Simulation summary

TASK gives Tl2NaLaF6 in I4/m a calculated band gap of 6.2 eV.
HSE06+D3 gives ordered Ga0.5Al0.5Se0.875S0.125 in P3m1 (under 1.5 GPa) a calculated band gap of 1.7 eV.
PBEsol gives ordered Cd0.125Hg0.125Zn0.75Te in Cm (under uniaxial strain of +3% in the [010] direction, other dimensions fixed) a calculated band gap of 0.5 eV.
WC gives Pb1 Sn2 Te4 Zn1 in Pmm2 a calculated band gap of 0.0 eV.
TM predicts that Cu2SnTe3 in Imm2 (+1.5% biaxial strain in the (010) plane, other dimensions held) has a calculated band gap of 0.0 eV.
SCAN predicts that Ag1 Cl6 Fr1 K1 La1 in F-43m has a calculated band gap of 3.9 eV.
HSE06 predicts that Fe2 In3 Mn1 in P4/mmm (remark: not the ground state) has a calculated band gap of 0.0 eV.
WC gives Rh7Sn3 in C2/m (+3% uniaxial strain along [010], other dimensions held) a calculated band gap of 0.0 eV.